crystal	case	method	remark	defect level (+1/0) above E_V of silicon [eV]
Si dangling bond backed by two Si and one O, with the dangling-bond Si swapped for B, near the HfSiO4 interface on Si(001)	top interface HfSiO4/Si(001), no. 1, 0.7 Å on the Si side	HISS	one site in one model; a metastable level in HSE06; a nearby site is lower; a lower state of another sort isn't counted; includes a wider rearrangement of the stack; the carrier is trapped on other atoms nearby; the same calculation in HSE06 missed its lab check	0.91